Calculations on wurtzite indium(III) antimonide with r2SCAN yield a magnetic moment per atom of 0.00 Bohr magnetons per atom.